{"formula": "decomposition of surface-bound SiClCH₃ to surface-bound SiCH₃ and chlorine adatom on Ni(111)", "xc": "harmonic transition-state theory on optB88-vdW//rev-vdW-DF2", "remark": "the same calculation in rev-vdW-DF2 missed its lab check on barriers", "200 °C forward rate constant, log10(k/s⁻¹)": 11.4, "300 °C forward rate constant, log10(k/s⁻¹)": 11.6, "400 °C forward rate constant, log10(k/s⁻¹)": 11.7, "log10 kb (s⁻¹ per site, unit coverages) at 300 °C": 7.9}